First-principles data

C14 HfOs₂, uniaxially strained by -0.75% along [11-20] by GGA-PBE => volume per atom 16.7 Å³/atom